β-Ga<sub>2</sub>O<sub>3</sub> (C2/m, No. 12), (N<sub>O</sub>–N<sub>O</sub>) defect complex, charge 0, on the O site with 3 Ga at 1.84 to 1.94 Å, atom: N with 1 N at 1.54 Å and 3 Ga at 1.94 to 2.03 Å, part of the defect | r2SCAN | Bader charge of N (ground state) -1.07 e
anion dissociation (FeOCl<sub>2</sub>⁻ → FeCl<sub>2</sub>⁻ + O, gas phase) | ωB97M-V//ωB97X-D3(BJ) (remark: not checked against measurements; unsure, as CCSD(T) disagrees) | dissociation energy at 0 K 3.95 eV
pseudomorphic Os/Ni(110), 2 monolayers | r²SCAN+rVV10 | work function 5.26 eV | shortest distance from the first layer to substrate Ni 2.56 Å | Bader charge per atom of the first layer -0.01 e | magnitude of the top layer's Hirshfeld spin moment per atom 0.23 μB | top layer's d-band centre relative to the Fermi level -1.95 eV
TiSi<sub>2</sub> (Fddd, No. 70), vacancy-assisted palladium migration, on Si's site, paired with a vacancy of Si, axes a < b < c | PBEsol on r²SCAN geometries (remark: the same calculation in r2SCAN missed its lab check; an upper bound) | activation energy of diffusion at a fixed vacancy concentration 0.39 eV
cubic SrTiO<sub>3</sub> (Pm-3m, No. 221), Cu<sub>i</sub> defect | HSE06 (remark: a lower state may be missing; this method missed its lab check on levels) | emission width at 300 K (electron capture at charge +3) 0.74 eV
amorphous SiO<sub>2</sub> surface bearing 4.1 OH groups per nm², full inhibitor layer of isopropanol (bound by iPrOH → C3H7O* + H*, opening a bond of the surface), 1.45 nm² cell, 1.4 molecules per nm² | rev-vdW-DF2//r²SCAN+rVV10 (remark: r2SCAN+rVV10 missed its lab check on layers' densities and losses; one more molecule would fit; one patch of a glass that a learned potential made; sensitive to the site; the slab has a lower form; this layer may not form) | mean reaction energy per molecule -1.25 eV
AlF<sub>3</sub> adsorbed on RhAl(110) exposing both Al and Rh atoms | detailed balance with unit sticking on optB88-vdW//rev-vdW-DF2 (remark: the same calculation in rev-vdW-DF2 missed its lab check on binding energies) | log10 of the desorption rate constant in s⁻¹ (200 °C) -4.8 | log10 of the desorption rate constant in s⁻¹ (300 °C) -1.1 | log10 of the desorption rate constant in s⁻¹ (400 °C) 1.5
gas-phase reaction SiH2(AsH3) → SiH2 + AsH3 | ωB97M(2)//PBE0-D3(BJ) (remark: not checked against measurements; a species has a lower, rearranged form) | bond dissociation enthalpy at 298 K 77.4 kJ/mol
a-In–Ga–Zn–O with cation ratio In:Ga:Zn = 4:1:1, In atom (bonded to 5 O; 2.92 Å from the defect) at an O vacancy holding two H (charge +2; as one H on metal and a hydroxyl; the missing O was bonded to 3 In and 1 Ga; nearest metals In at 2.2 Å, In at 2.2 Å, In at 2.3 Å, Ga at 2.4 Å and In at 3.1 Å) | LAK on r²SCAN geometries (remark: such values missed their lab check, which had only other elements; a learned potential made the glass) | quadrupole coupling C_Q of ¹¹⁵In -140 MHz
Sc-substituted wurtzite GaN (41.7% cation-site substitution), (0001) film at -1% biaxial strain, one quasi-random Ga28Sc20N48 cell, single domain | r²SCAN+rVV10 (remark: not checked against measurements) | elastic constant C11 282 GPa | elastic constant C12 148 GPa | elastic constant C13 132 GPa | elastic constant C33 228 GPa | elastic constant C44 70 GPa
otherwise clean Si(001)-2×1, reaction I* + H* → HI(g) (recombinative desorption) at the two atoms of one dimer (Ge-I and Ge-H), 2.36 nm² cell | HSE06-D3(BJ)//r²SCAN+rVV10 (remark: r2SCAN+rVV10 missed its lab check on barriers) | activation barrier 1.74 eV | reverse barrier (from the adsorbed products) 0.04 eV | overall barrier (largest rise from any state to a later one, desorption included) 2.38 eV
gaseous RhF6, 10 Pa in 100 Pa of N2 | unimolecular rate theory on ωB97M-V//PBE0-D3(BJ) (remark: this method missed its lab check on main-group rates; faster routes may be missing) | log10 of an upper bound on the total one-step unimolecular decomposition rate in s⁻¹ (100 °C) -5.1 | log10 of an upper bound on the total one-step unimolecular decomposition rate in s⁻¹ (200 °C) -1.2 | log10 of an upper bound on the total one-step unimolecular decomposition rate in s⁻¹ (300 °C) 1.2 | log10 of an upper bound on the total one-step unimolecular decomposition rate in s⁻¹ (400 °C) 2.8 | temperature at which an upper bound on the total one-step unimolecular decomposition rate reaches 0.01 s⁻¹ 175 °C